[r2SCAN] Cs2Li3InS4 (Ibam), interstitial Li: binding energy of a single interstitial Li atom = -0.90 eV, insertion voltage for a single Li atom = -0.90 V, volume change on inserting one Li atom = 26.2 Å³, net cell magnetic moment change ΔM for one added Li atom = 1 Bohr magnetons